DFT results

According to r2SCAN meta-GGA, a Zn3CrN4(010) slab (Pmn2_1) (spin-unpolarized) has an E_vac − E_VBM of 5.23 eV.